First-principles data

r2SCAN predicts that the Σ3 (110)_1/(114)_2 ATGB (rotation axis [1-10]) in diamond-cubic Si (remark: not checked against measurements) has a single-crystal cleavage work parallel to the boundary planes of 3.55 J/m^2.